{"formula": "α-cristobalite SiO₂(101) surface with 4.9 single silanol groups per nm²", "case": "C atom (in C6H18N3Ta; bonded to 3 H and N; one of 6 alike) of the adsorbed product of the step O-Ta(NMe2)4* + H → O-Ta(NMe2)3* + HNMe2 (earlier: Ta(NMe2)5 binds at O-H and loses NMe2 as HNMe2), coverage 0.61 per nm²", "xc": "r2SCAN on r2SCAN+rVV10 geometries", "remark": "the product may have lower forms", "Bader atomic charge q(C) in the electronic ground state [e]": 0.41, "C Bader charge (core-hole state, incl. hole charge) [e]": -0.75, "adsorbate Bader electron gain in the core-hole state (overstates charge transfer)": 0.09, "max–min spread in initial-state C 1s chemical shifts among like atoms [eV]": 0.21}
{"formula": "4H-silicon carbide", "case": "fluorine–titanium defect pair (F_C–Ti_Si), 4H polytype, charge +1, on the C site with 4 Si at 1.88 to 1.90 Å and the Si site with 4 C at 1.88 to 1.89 Å", "xc": "DFT (r2SCAN)", "atoms-in-molecules (AIM) charge of one carbon atom 2.3 Å from the defect's center [e]": -2.53, "2-atom average of the Si net atomic charge (Bader) at 2.4 Å from the defect center [e]": 2.77, "atoms-in-molecules (AIM) charge of one silicon atom 2.5 Å from the defect's center [e]": 1.78, "2-atom average of the C net atomic charge (Bader) at 2.7 Å from the defect center [e]": -2.48, "4-atom average of the C net atomic charge (Bader) at 3.1 Å from the defect center [e]": -2.72, "atoms-in-molecules (AIM) charge of one carbon atom 3.3 Å from the defect's center [e]": -2.75}